Computed values

Nb$_3$CoAl$_3$Ge$_2$ (niobium cobalt aluminum germanide) in P$\bar{6}$2m
functional: r2SCAN+rVV10
E$_{form}$: -0.4 eV per atom